Relaxed structures from a DFT study of interstitial Fe in YAl3N4 (Cm)

They can include metastable forms and reference structures, such as a clean host or a free molecule. Learned potentials proposed many of the starting structures, and made any amorphous part.

A periodic cell (Al27FeN36Y9, charge +2), relaxed in DD-RSH-CAM with forces of up to 0.11 eV/Å left:
73
Lattice="0 -9.8123 0 9.1326 0 5.0285 -8.6343 -4.9061 5.0669" pbc="T T T"
Y -0.001 -6.565 0.035
Y 0 -3.22 0.034
N 0.144 -4.893 1.324
N 0.191 -8.25 1.393
N 0.19 -1.538 1.395
N 2.733 -9.798 1.519
Al 2.002 -8.012 2.037
Al 2.002 -1.773 2.037
Al 1.85 -4.892 2.077
Al -1.39 -8.123 2.445
Al -1.349 -4.895 2.44
Al -1.391 -1.667 2.446
Fe 0.683 -9.799 2.565
N -1.113 -9.801 3.448
N 4.681 -8.149 3.419
N -1.225 -6.527 3.426
N -1.224 -3.263 3.426
N 4.681 -1.641 3.419
N 4.731 -4.895 3.457
N 1.257 -11.354 3.927
N -4.63 -9.797 3.944
N 1.256 -8.241 3.928
N 1.286 -4.892 3.941
N -4.649 -13.071 3.976
N -4.648 -6.524 3.975
N 7.213 -3.24 3.971
Al 6.294 -8.158 4.447
Al -5.545 -4.892 4.44
Al 6.294 -1.625 4.447
Al -5.518 -11.425 4.451
Al -5.519 -8.171 4.45
Al 0.373 -6.527 4.454
Al 6.329 -4.892 4.485
Al 0.374 -3.257 4.454
Al 0.393 -9.798 4.788
Y 3.199 -11.435 5.038
Y -2.7 -9.8 5.016
Y 3.2 -8.167 5.038
Y 3.214 -4.893 5.046
Y -2.719 -13.068 5.052
Y -2.719 -6.534 5.052
N -2.554 -11.414 6.378
N 3.321 -9.8 6.38
N -2.554 -8.188 6.379
N 3.341 -6.539 6.376
N -2.601 -4.895 6.381
N 3.342 -3.249 6.376
N -5.774 -11.375 6.508
N -5.774 -8.222 6.508
N 6.016 -8.167 6.506
N 0.088 -6.537 6.499
N 6.014 -4.892 6.511
N 0.088 -3.249 6.499
N 6.015 -1.618 6.506
N 0.096 -9.799 6.635
Al 5.031 -9.798 7.11
Al 5.037 -6.518 7.128
Al -0.89 -4.893 7.103
Al 5.037 -3.267 7.13
Al -0.882 -11.451 7.178
Al -0.882 -8.147 7.179
Al -3.995 -11.403 7.52
Al -3.995 -8.2 7.521
Al 1.869 -6.539 7.484
Al -4.03 -4.895 7.538
Al 1.869 -3.252 7.483
Al 1.894 -9.802 7.559
N 1.978 -11.447 8.515
N 1.978 -8.157 8.514
N 1.981 -4.895 8.46
N -1.475 -14.703 8.98
N -1.421 -11.45 9.037
Y 0.455 -4.897 9.99

A periodic cell (Al27FeN36Y9, charge +2, net moment 4 μB), relaxed in DD-RSH-CAM with forces of up to 0.12 eV/Å left:
73
Lattice="0 -9.8123 0 9.1326 0 5.0285 -8.6343 -4.9061 5.0669" pbc="T T T"
Y -0.005 -6.547 0.004
Y -0.005 -3.243 0.004
N 0.145 -4.895 1.322
N 0.174 -8.2 1.376
N 0.175 -1.59 1.377
Al 2.012 -7.989 2.036
Al 2.013 -1.797 2.036
Al 1.846 -4.893 2.078
Al -1.426 -8.094 2.436
Al -1.338 -4.895 2.448
Al -1.426 -1.696 2.436
Fe 0.588 -9.801 2.566
N 4.688 -8.153 3.413
N -1.224 -6.522 3.435
N -1.224 -3.267 3.434
N 4.688 -1.636 3.414
N -1.199 -9.801 3.472
N 4.726 -4.894 3.455
N -4.649 -9.798 3.935
N 1.28 -4.891 3.943
N 1.279 -11.394 3.96
N 1.279 -8.201 3.96
N -4.64 -6.523 3.972
N 7.201 -6.538 3.966
N -4.639 -3.26 3.972
N 7.201 -3.245 3.966
Al -5.518 -11.432 4.44
Al -5.518 -8.165 4.44
Al 6.299 -8.16 4.441
Al -5.531 -4.892 4.441
Al 6.299 -1.624 4.441
Al 0.382 -6.524 4.462
Al 6.318 -4.892 4.485
Al 0.382 -3.26 4.462
Al 0.403 -9.798 4.812
Y 3.22 -11.438 5.046
Y -2.744 -9.8 5.041
Y 3.221 -8.163 5.046
Y 3.206 -4.894 5.037
Y -2.715 -13.068 5.058
Y -2.715 -6.532 5.058
N -2.551 -11.418 6.384
N 3.324 -9.8 6.378
N -2.551 -8.183 6.384
N 3.345 -6.53 6.377
N -2.582 -4.894 6.385
N 3.346 -3.259 6.378
N -5.765 -11.366 6.502
N -5.765 -8.232 6.502
N 6.005 -8.16 6.496
N 0.093 -6.534 6.507
N 6.021 -4.893 6.511
N 0.093 -3.251 6.507
N 6.004 -1.625 6.496
N -5.862 -14.705 6.573
N 0.097 -9.799 6.645
Al 5.032 -9.799 7.111
Al 5.037 -6.511 7.128
Al -0.878 -4.892 7.112
Al 5.038 -3.274 7.128
Al -0.883 -11.456 7.177
Al -0.883 -8.141 7.177
Al -3.987 -11.406 7.527
Al -3.987 -8.195 7.527
Al 1.873 -6.535 7.483
Al -4.027 -4.895 7.522
Al 1.873 -3.254 7.483
Al 1.906 -9.801 7.556
N 1.984 -11.447 8.505
N 1.985 -8.154 8.505
N 1.996 -4.895 8.461
N -1.46 -14.703 8.99
Y 0.476 -4.895 9.99

A periodic cell (Al27FeN36Y9, charge +1, net moment 1 μB), relaxed in DD-RSH-CAM with forces of up to 0.12 eV/Å left:
73
Lattice="0 -9.8123 0 9.1326 0 5.0285 -8.6343 -4.9061 5.0669" pbc="T T T"
Y 0.005 -9.794 0.011
Y 0.004 -3.307 0.017
N 0.16 -1.643 1.321
N 0.181 -8.143 1.355
N 0.186 -4.963 1.362
Al 1.994 -8.273 2.011
Al 1.998 -4.812 2.019
Al 1.86 -1.635 2.076
Al -1.328 -1.637 2.435
Al -1.376 -8.204 2.456
Al -1.376 -4.884 2.46
Fe 0.619 -6.547 2.554
N -1.211 -9.822 3.422
N 4.699 -8.177 3.42
N 4.699 -4.904 3.42
N -1.208 -3.264 3.422
N 4.73 -1.635 3.441
N -1.256 -6.544 3.52
N -4.62 -9.802 3.948
N -4.665 -6.541 3.936
N 1.298 -1.632 3.942
N 1.254 -8.128 3.959
N 1.263 -4.946 3.965
N -4.619 -3.276 3.95
Al -5.504 -11.446 4.44
Al 0.392 -9.808 4.446
Al -5.519 -8.18 4.442
Al -5.518 -4.902 4.441
Al 6.312 -4.91 4.449
Al 0.395 -3.271 4.447
Al 6.31 -8.174 4.451
Al 6.332 -1.634 4.47
Al 0.349 -6.537 4.759
Y -2.701 -9.804 5.04
Y 3.2 -8.174 5.025
Y 3.205 -4.913 5.031
Y -2.699 -3.279 5.04
Y 3.222 -1.635 5.035
Y -2.778 -6.542 5.071
N -2.551 -11.448 6.361
N 3.359 -9.801 6.36
N -2.546 -8.179 6.395
N 3.34 -6.545 6.372
N -2.547 -4.904 6.394
N 3.362 -3.282 6.361
N -5.757 -11.447 6.482
N 0.107 -9.809 6.507
N 6.028 -8.168 6.495
N -5.77 -8.139 6.511
N -5.768 -4.946 6.509
N 6.029 -4.914 6.495
N 0.107 -3.272 6.508
N 6.026 -1.635 6.493
N 0.104 -6.54 6.635
Al -0.862 -11.446 7.11
Al 5.057 -9.809 7.111
Al 5.048 -6.542 7.115
Al 5.059 -3.271 7.113
Al -0.87 -8.197 7.173
Al -0.871 -4.884 7.172
Al -3.998 -11.447 7.498
Al 1.889 -9.807 7.475
Al -3.994 -8.166 7.525
Al 1.91 -6.541 7.543
Al -3.994 -4.916 7.526
Al 1.89 -3.275 7.475
N 2.019 -11.446 8.448
N 1.988 -8.189 8.499
N 1.991 -4.891 8.496
N -1.424 -14.705 9.03
N -1.449 -11.447 8.985
N -1.422 -8.188 9.031
Y 0.492 -11.457 9.992

A periodic cell (Al27FeN36Y9, net moment 4 μB), relaxed in DD-RSH-CAM with forces of up to 0.22 eV/Å left:
73
Lattice="0 -9.8123 0 9.1326 0 5.0285 -8.6343 -4.9061 5.0669" pbc="T T T"
Y 0.084 -6.558 0.047
N -0.068 -8.271 1.33
N -0.042 -4.86 1.343
N 0.108 -1.642 1.431
Al 1.62 -8.266 2.085
Fe 3.59 -6.624 2.094
Al 1.658 -4.873 2.095
Al 1.82 -1.642 2.155
Al -1.418 -8.211 2.547
Al -1.392 -1.639 2.517
Al -1.4 -4.889 2.556
N 4.956 -8.217 3.543
N -1.266 -6.553 3.49
N -1.315 -3.252 3.547
N 4.731 -1.627 3.466
N -1.322 -9.841 3.554
N 5 -4.799 3.601
N -4.699 -9.841 3.935
N -4.697 -3.259 3.935
N 1.253 -11.453 4.015
N 1.163 -8.211 3.95
N -4.662 -6.546 3.974
N 1.161 -4.888 3.959
N 7.202 -6.535 4.097
Al -5.68 -11.459 4.265
Al 0.329 -9.823 4.507
Al -5.539 -8.19 4.453
Al 0.341 -6.548 4.489
Al -5.544 -4.903 4.458
Al 0.332 -3.273 4.502
Al 6.34 -1.633 4.511
Al 6.445 -8.321 4.714
Al 6.474 -4.732 4.751
Y 3.197 -8.136 4.875
Y 3.211 -4.952 4.865
Y -2.81 -13.031 5.146
Y 3.203 -11.45 5.065
Y -8.547 -8.142 5.093
Y -2.746 -6.54 5.079
Y -8.588 -4.979 5.07
Y -2.82 -9.855 5.155
N -6.44 -11.484 6.019
N 3.358 -9.743 6.302
N 3.348 -6.541 6.298
N 3.358 -3.347 6.305
N -2.552 -8.178 6.413
N -2.56 -4.895 6.405
N -2.319 -11.439 6.493
N 0.144 -9.751 6.506
N 0.093 -6.54 6.526
N 0.141 -3.333 6.505
N 5.985 -1.637 6.516
N -5.868 -8.197 6.571
N 6.001 -8.194 6.604
N -5.872 -4.9 6.572
N 6.016 -4.89 6.625
Al -0.548 -11.449 7.09
Al 5.014 -9.801 7.126
Al 5.009 -6.543 7.134
Al 5.015 -3.291 7.132
Al -0.846 -8.158 7.165
Al -0.855 -4.917 7.154
Al 1.886 -9.744 7.408
Al 1.897 -6.542 7.442
Al 1.884 -3.344 7.407
Al -3.966 -8.174 7.585
Al -3.975 -4.901 7.574
Al -2.953 -11.398 8.168
N 1.839 -11.449 8.247
N 2.01 -8.161 8.455
N 2.004 -4.925 8.46
N -1.321 -8.1 9.076
N -1.363 -4.957 9.057

A periodic cell (Al27FeN36Y9, charge -1, net moment 1 μB), relaxed in DD-RSH-CAM:
73
Lattice="0 -9.8123 0 9.1326 0 5.0285 -8.6343 -4.9061 5.0669" pbc="T T T"
N 0.255 -4.931 1.362
N 0.262 -1.596 1.365
N 0.039 -8.153 1.479
N 2.798 -9.665 2.335
N 2.813 -3.258 2.348
N 2.802 -6.642 2.382
Al 1.8 -4.912 2.396
Al 1.808 -1.602 2.395
Al 1.529 -8.142 2.536
Al -1.266 -4.917 2.471
Al -1.265 -1.606 2.468
Al -1.419 -8.16 2.562
Al 4.773 -9.786 2.679
Al 4.751 -6.555 2.688
Al 4.688 -3.263 2.666
Al -5.437 -8.177 3.267
N -1.21 -3.257 3.4
N -1.371 -9.833 3.526
N -1.389 -6.494 3.547
N -4.584 -9.772 3.612
N 5.03 -8.173 3.598
N -4.602 -6.566 3.587
N 4.987 -4.912 3.567
N 4.979 -1.611 3.573
N -4.518 -3.222 3.682
Al -5.487 -11.407 3.777
Al -5.458 -4.903 3.795
N 1.111 -11.396 4.172
N 1.094 -4.928 4.171
N 0.974 -8.161 4.28
Al 6.593 -8.168 4.545
Al 6.57 -4.902 4.503
Al 0.318 -3.256 4.545
Al 6.573 -1.615 4.504
Al 0.187 -9.818 4.624
Al 0.177 -6.507 4.64
Y 3.184 -8.175 4.769
Y 3.22 -4.913 4.862
Y 3.229 -1.614 4.884
Y -2.673 -3.298 5.03
Y -8.292 -11.501 5.08
Y -2.928 -9.828 5.106
Y -8.369 -8.169 5.07
Y -2.973 -6.511 5.114
Y -8.279 -4.828 5.095
Fe -5.422 -13.115 5.846
N 3.4 -9.742 6.238
N 3.392 -6.597 6.212
N 3.432 -3.27 6.221
N -2.606 -11.487 6.417
N -2.639 -8.169 6.415
N -2.554 -4.89 6.446
N 6.17 -4.888 6.426
N 6.173 -1.633 6.421
N -0.058 -9.812 6.538
N 6.12 -8.166 6.453
N 0.002 -3.261 6.489
N -0.03 -6.529 6.554
Al 5.201 -6.5 6.847
Al 5.215 -9.836 6.857
Al 5.204 -3.256 6.89
Al -0.879 -11.455 7.182
Al 1.735 -9.808 7.21
Al -0.918 -8.162 7.163
Al 1.757 -6.529 7.221
Al -0.851 -4.892 7.196
Al 1.81 -3.267 7.23
N 1.94 -11.421 8.117
N 1.96 -4.916 8.138
N 1.901 -8.175 8.182
N -1.16 -11.442 9.08
N -1.196 -8.165 9.066
N -1.146 -4.89 9.095

A periodic cell (Al27FeN36Y9, charge -2), relaxed in DD-RSH-CAM:
73
Lattice="0 -9.8123 0 9.1326 0 5.0285 -8.6343 -4.9061 5.0669" pbc="T T T"
N 0.265 -4.993 1.385
N 0.26 -1.66 1.378
N 0.096 -8.255 1.456
N 2.843 -6.701 2.344
Al 1.663 -8.348 2.448
Al 1.824 -4.981 2.412
N 2.813 -3.328 2.398
Al -1.372 -8.195 2.54
Al -1.268 -4.934 2.467
Al 1.782 -1.692 2.453
Al -1.27 -1.636 2.485
N 2.824 -9.883 2.654
Al 4.726 -9.836 2.698
Al 4.805 -6.592 2.702
Al 4.692 -3.312 2.689
N -1.242 -3.304 3.417
N -1.386 -9.853 3.531
N -4.612 -9.59 3.542
N -1.366 -6.532 3.506
N 5.058 -8.203 3.606
N 4.986 -4.96 3.609
N 5.024 -1.676 3.578
Al -5.541 -11.235 3.749
N -4.608 -6.376 3.679
N -4.525 -3.089 3.681
Al -5.569 -4.702 3.936
N 1.039 -11.475 4.206
N 0.998 -8.206 4.207
N 1.119 -4.982 4.193
Al 6.618 -8.167 4.546
Al 6.593 -4.92 4.514
Al 6.587 -1.639 4.512
Al 0.18 -9.846 4.613
Al 0.196 -6.569 4.594
Al 0.282 -3.318 4.56
Y 3.19 -8.175 4.742
Y 3.213 -1.592 4.819
Y 3.242 -4.949 4.94
Y -8.219 -11.559 5.089
Y -2.997 -9.849 5.072
Y -8.341 -8.234 5.078
Y -2.918 -6.561 5.103
Y -8.285 -4.906 5.079
Y -2.718 -3.29 5.061
Fe -5.42 -12.486 5.705
N 3.392 -9.741 6.188
N 3.431 -3.256 6.196
N 3.433 -6.673 6.332
N -2.573 -11.465 6.425
N -2.653 -8.232 6.42
N -2.623 -4.924 6.428
N 6.182 -4.843 6.426
N 6.184 -1.598 6.425
N -0.053 -9.795 6.52
N 6.152 -8.119 6.458
N -0.078 -6.546 6.513
N -0.046 -3.286 6.477
Al 5.21 -9.775 6.832
Al 5.253 -6.415 6.925
Al 5.185 -3.2 6.914
Al -0.85 -11.444 7.178
Al 1.735 -9.762 7.173
Al -0.928 -8.188 7.161
Al 1.702 -6.493 7.215
Al -0.894 -4.903 7.186
Al 1.783 -3.231 7.175
N 1.896 -11.383 8.044
N 1.912 -4.864 8.07
N 1.871 -8.126 8.168
Al 3.677 -7.979 8.174
N -1.126 -11.448 9.081
N -1.17 -8.191 9.072
N -1.157 -4.908 9.079

A periodic cell (Al27FeN36Y9, charge -2, net moment 4 μB), relaxed in DD-RSH-CAM with forces of up to 0.15 eV/Å left:
73
Lattice="0 -9.8123 0 9.1326 0 5.0285 -8.6343 -4.9061 5.0669" pbc="T T T"
N 0.265 -4.985 1.389
N 0.269 -1.657 1.379
N 0.141 -8.235 1.457
Al 1.818 -4.991 2.43
N 2.805 -3.331 2.423
Al -1.353 -8.192 2.541
N 2.845 -6.717 2.515
Al -1.264 -4.927 2.466
Al 1.774 -1.696 2.473
Al -1.272 -1.634 2.473
Al 1.612 -8.376 2.566
N 2.805 -9.885 2.709
Al 4.717 -9.841 2.706
Al 4.813 -6.595 2.741
Al 4.689 -3.314 2.695
N -1.236 -3.298 3.416
N -1.39 -9.855 3.528
N -4.579 -9.55 3.486
N -1.368 -6.528 3.509
N 5.061 -8.22 3.619
N -4.577 -6.374 3.649
N 5.001 -4.95 3.616
N -4.506 -3.066 3.609
N 5.034 -1.679 3.577
Al -5.523 -11.181 3.695
Al -5.521 -4.709 3.901
N 1.023 -11.478 4.22
N 1.103 -4.98 4.205
N 0.965 -8.217 4.286
Al 6.624 -8.175 4.539
Al 6.603 -4.904 4.51
Al 6.606 -1.636 4.503
Al 0.154 -9.865 4.641
Al 0.185 -6.56 4.613
Al 0.28 -3.321 4.569
Y 3.195 -8.178 4.751
Y 3.207 -1.599 4.807
Y 3.24 -4.974 4.921
Y -2.723 -3.304 5.034
Y -8.265 -11.518 5.063
Y -3.038 -9.857 5.063
Y -8.295 -8.225 5.077
Y -2.931 -6.577 5.104
Y -8.253 -4.91 5.076
Fe -5.526 -12.491 5.766
N 3.394 -9.758 6.183
N 3.428 -3.269 6.174
N 3.446 -6.68 6.341
N -2.619 -11.496 6.41
N -2.66 -8.248 6.42
N 6.189 -8.11 6.44
N -2.637 -4.925 6.425
N 6.204 -4.841 6.411
N 6.199 -1.592 6.4
N -0.078 -9.811 6.537
N -0.089 -6.539 6.525
N -0.059 -3.291 6.481
Al 5.235 -9.765 6.797
Al 5.286 -6.412 6.907
Al 5.196 -3.195 6.864
Al -0.881 -11.459 7.164
Al 1.724 -9.766 7.16
Al -0.933 -8.191 7.163
Al 1.695 -6.482 7.212
Al -0.909 -4.9 7.181
Al 1.787 -3.23 7.162
N 1.897 -11.386 8.028
N 1.879 -8.122 8.143
Al 3.685 -7.959 8.113
N 1.933 -4.856 8.073
N -1.149 -11.445 9.059
N -1.142 -8.187 9.073
N -1.132 -4.904 9.075

A periodic cell (Al27FeN36Y9, charge -4), relaxed in DD-RSH-CAM with forces of up to 0.16 eV/Å left:
73
Lattice="0 -9.8123 0 9.1326 0 5.0285 -8.6343 -4.9061 5.0669" pbc="T T T"
N 0.069 -8.275 1.437
N 0.23 -4.997 1.389
N 0.213 -1.681 1.409
N 2.847 -6.685 2.319
Al 1.646 -8.381 2.423
Al 1.794 -4.965 2.407
Al 1.785 -1.727 2.43
Al -1.411 -8.2 2.526
Al -1.317 -4.95 2.471
Al -1.314 -1.637 2.499
N 2.829 -9.9 2.638
Al 4.742 -9.839 2.692
Al 4.839 -6.587 2.691
N 2.835 -3.347 2.693
Al 4.74 -3.295 2.69
N -1.29 -3.313 3.434
N -1.414 -9.844 3.546
N -4.606 -9.67 3.528
N -1.392 -6.555 3.516
N 5.077 -8.202 3.575
N -4.62 -6.352 3.584
N 5.05 -4.957 3.568
N 5.056 -1.661 3.577
Al -5.531 -11.268 3.743
N -4.541 -3.112 3.684
Al -5.568 -4.729 3.938
Al -5.536 -8.03 3.982
N 0.998 -11.468 4.188
N 0.981 -8.209 4.173
N 1.052 -4.987 4.167
Al 6.631 -8.178 4.54
Al 6.617 -4.918 4.525
Al 0.256 -3.318 4.549
Al 6.607 -1.639 4.528
Al 0.168 -9.842 4.612
Al 0.181 -6.575 4.596
Y 3.183 -8.145 4.707
Y 3.222 -4.825 4.794
Y 3.192 -1.602 4.759
Y -2.745 -13.098 5.072
Y -8.2 -11.56 5.088
Y -3.026 -9.827 5.092
Y -8.281 -8.231 5.081
Y -2.981 -6.564 5.081
Y -8.252 -4.945 5.073
Fe -5.435 -12.491 5.718
N 3.384 -9.756 6.095
N 3.384 -6.523 6.097
N 3.433 -3.23 6.194
N -2.528 -11.454 6.42
N -2.597 -8.206 6.42
N 6.127 -8.125 6.421
N -2.602 -4.939 6.417
N 6.162 -4.867 6.419
N 6.17 -1.595 6.425
N -0.006 -9.788 6.524
N -0.024 -6.546 6.515
N -0.025 -3.287 6.479
Al 5.126 -9.733 6.82
Al 5.105 -6.472 6.859
Al 5.176 -3.209 6.907
Al -0.803 -11.43 7.172
Al 1.821 -9.72 7.161
Al -0.87 -8.175 7.165
Al 1.832 -6.505 7.173
Al -0.858 -4.924 7.17
Al 1.808 -3.23 7.176
N 1.905 -11.372 8.044
N 1.935 -8.112 8.117
N 1.92 -4.86 8.075
N -1.103 -11.456 9.075
N -1.147 -8.184 9.066
N -1.128 -4.912 9.067

A periodic cell (Al27FeN36Y9, charge -4, net moment 4 μB), relaxed in DD-RSH-CAM with forces of up to 0.17 eV/Å left:
73
Lattice="0 -9.8123 0 9.1326 0 5.0285 -8.6343 -4.9061 5.0669" pbc="T T T"
N 0.23 -4.989 1.387
N 0.227 -1.67 1.406
N 0.108 -8.248 1.451
Al 1.784 -4.98 2.421
Al -1.401 -8.194 2.534
N 2.844 -6.702 2.498
Al -1.312 -4.95 2.467
Al 1.775 -1.723 2.451
Al -1.314 -1.63 2.48
Al 1.586 -8.39 2.558
N 2.801 -9.888 2.683
Al 4.729 -9.834 2.694
Al 4.833 -6.588 2.732
N 2.82 -3.349 2.695
Al 4.731 -3.292 2.686
N -1.275 -3.306 3.417
N -1.42 -9.849 3.546
N -4.575 -9.649 3.476
N -1.403 -6.548 3.53
N 5.073 -8.217 3.593
N -4.595 -6.359 3.55
N 5.06 -4.942 3.567
N -4.492 -3.099 3.591
N 5.059 -1.658 3.567
Al -5.499 -11.245 3.683
Al -5.504 -8.035 3.946
Al -5.507 -4.728 3.884
N 0.987 -11.466 4.201
N 1.031 -4.986 4.174
N 0.946 -8.219 4.266
Al 6.634 -8.186 4.531
Al 6.628 -4.904 4.51
Al 0.259 -3.318 4.55
Al 6.625 -1.631 4.506
Al 0.139 -9.859 4.646
Al 0.163 -6.566 4.626
Y 3.185 -8.144 4.732
Y 3.214 -4.847 4.77
Y 3.19 -1.609 4.752
Y -2.738 -3.301 5.042
Y -8.246 -11.52 5.06
Y -3.068 -9.834 5.09
Y -8.248 -8.218 5.08
Y -3.015 -6.568 5.098
Y -8.212 -4.94 5.081
Fe -5.541 -12.525 5.779
N 3.386 -9.774 6.097
N 3.394 -6.517 6.101
N 3.43 -3.242 6.168
N -2.588 -11.486 6.405
N -2.594 -8.212 6.424
N 6.159 -8.122 6.406
N -2.606 -4.931 6.423
N 6.185 -4.875 6.392
N 6.187 -1.588 6.388
N -0.032 -9.806 6.545
N -0.018 -6.536 6.536
N -0.04 -3.287 6.476
Al 5.149 -9.73 6.784
Al 5.128 -6.474 6.837
Al 5.197 -3.212 6.84
Al -0.845 -11.445 7.159
Al 1.812 -9.729 7.154
Al -0.871 -8.171 7.166
Al 1.842 -6.499 7.179
Al -0.862 -4.92 7.174
Al 1.81 -3.23 7.159
N 1.912 -11.381 8.026
N 1.949 -8.116 8.108
N 1.946 -4.849 8.078
N -1.126 -11.458 9.053
N -1.124 -8.179 9.066
N -1.1 -4.902 9.072

A periodic cell (Al27FeN36Y9, charge +4, net moment 4 μB), relaxed in DD-RSH-CAM:
73
Lattice="0 -9.8123 0 9.1326 0 5.0285 -8.6343 -4.9061 5.0669" pbc="T T T"
Y 0.025 -9.767 0.053
Y 0.024 -3.352 0.053
N 0.153 -1.653 1.285
N 0.224 -8.014 1.43
N 0.222 -5.108 1.429
Al 2.176 -8.28 1.98
Al 2.172 -4.832 1.988
Al 1.863 -1.651 2.046
Al -1.492 -8.253 2.425
Al -1.492 -4.864 2.424
Al -1.358 -1.652 2.397
Fe 0.532 -6.56 2.611
N -1.212 -9.825 3.375
N 4.662 -8.206 3.386
N 4.664 -4.908 3.384
N -1.21 -3.292 3.374
N 4.754 -1.651 3.44
N -1.211 -6.557 3.452
N -4.635 -9.823 3.934
N 1.248 -8.014 3.884
N -4.655 -6.555 3.915
N 1.253 -5.088 3.888
N -4.633 -3.287 3.934
N 1.289 -1.649 3.902
Al -5.509 -11.461 4.38
Al 0.359 -9.856 4.427
Al -5.515 -8.193 4.412
Al 6.285 -8.198 4.414
Al -5.514 -4.919 4.411
Al 6.287 -4.913 4.412
Al 0.363 -3.26 4.425
Al 6.349 -1.65 4.48
Al 0.432 -6.547 4.933
Y -2.711 -9.814 5.023
Y 3.209 -8.187 5.028
Y 3.217 -4.928 5.03
Y -2.709 -3.301 5.022
Y 3.224 -1.651 5.015
Y -2.761 -6.557 5.054
N -2.556 -11.464 6.324
N 3.343 -9.816 6.345
N 3.343 -3.298 6.345
N 0.114 -9.808 6.448
N -2.531 -8.184 6.378
N 3.292 -6.56 6.368
N -2.531 -4.931 6.378
N 0.112 -3.304 6.449
N -5.766 -11.462 6.508
N 5.995 -8.182 6.463
N -5.764 -8.135 6.478
N -5.763 -4.979 6.477
N 5.993 -4.931 6.462
N 6.018 -1.65 6.487
N 0.098 -6.555 6.708
Al -0.864 -11.462 7.041
Al 5.032 -9.846 7.098
Al 5.008 -6.557 7.097
Al 5.032 -3.265 7.099
Al -0.872 -8.223 7.19
Al -0.873 -4.887 7.191
Al -3.95 -11.464 7.505
Al 1.88 -9.816 7.455
Al -3.966 -8.155 7.515
Al -3.966 -4.961 7.515
Al 1.879 -3.299 7.453
Al 1.904 -6.558 7.594
N 1.995 -11.464 8.426
N 1.964 -8.219 8.52
N 1.965 -4.897 8.519
N -1.496 -11.461 8.925
N -1.394 -14.698 9.049
N -1.395 -8.224 9.048
Y 0.434 -11.467 9.877

A periodic cell (Al27FeN36Y9), relaxed in DD-RSH-CAM:
73
Lattice="0 -9.8123 0 9.1326 0 5.0285 -8.6343 -4.9061 5.0669" pbc="T T T"
Y 0.033 -9.74 0.087
Y 0.033 -3.344 0.086
N 0.15 -1.637 1.331
N 0.306 -8.047 1.466
N 0.307 -5.035 1.465
Al 2.233 -8.005 1.772
Al 2.236 -5.081 1.77
Al 1.85 -1.636 2.097
Al -1.37 -1.637 2.446
Al -1.321 -8.192 2.511
Al -1.321 -4.894 2.513
Fe 0.726 -6.539 2.866
N -1.264 -9.84 3.438
N 4.724 -8.176 3.392
N 4.725 -4.91 3.393
N -1.265 -3.245 3.441
N 4.739 -1.636 3.412
N -1.241 -6.544 3.501
N -4.601 -9.747 3.784
N -4.603 -3.335 3.781
N -4.673 -6.54 3.872
N 1.265 -11.447 3.974
N 7.218 -9.778 4.024
N 7.213 -6.541 3.976
N 7.219 -3.303 4.025
Al -5.408 -11.448 4.164
N 0.929 -8.074 4.343
N 0.92 -5.008 4.348
Al -5.511 -8.178 4.364
Al -5.512 -4.904 4.364
Al 6.306 -8.163 4.483
Al 6.305 -4.919 4.484
Al 6.343 -1.635 4.478
Al 0.305 -9.802 4.558
Al 0.303 -3.28 4.561
Y 3.04 -8.115 4.876
Y 3.035 -4.97 4.875
Y -2.814 -6.543 5.039
Al 0.186 -6.543 5.039
Y 3.223 -1.635 5.017
Y -2.786 -13.065 5.051
Y -2.782 -9.831 5.051
N -5.369 -11.45 6.039
N 3.33 -9.733 6.264
N 3.297 -6.542 6.321
N 3.328 -3.351 6.262
N -2.448 -11.448 6.376
N -2.533 -8.175 6.372
N -2.533 -4.909 6.37
N 5.997 -1.636 6.445
N -5.739 -8.191 6.468
N 6.074 -8.149 6.473
N -5.741 -4.893 6.467
N 6.074 -4.933 6.474
N 0.093 -13.065 6.607
N 0.092 -9.831 6.602
N 0.018 -6.543 6.874
Al 5.058 -9.747 7
Al 5.031 -6.541 7.04
Al 5.056 -3.337 6.999
Al -0.82 -11.448 7.172
Al -0.889 -8.222 7.245
Al -0.888 -4.862 7.244
Al 1.882 -9.786 7.436
Al 1.882 -3.299 7.437
Al -3.907 -11.448 7.48
Al -3.981 -8.172 7.51
Al -3.981 -4.914 7.509
Al 1.88 -6.543 7.556
N 2.03 -11.448 8.39
N 1.97 -8.2 8.519
N 1.969 -4.887 8.52
Y 0.538 -11.448 10.018
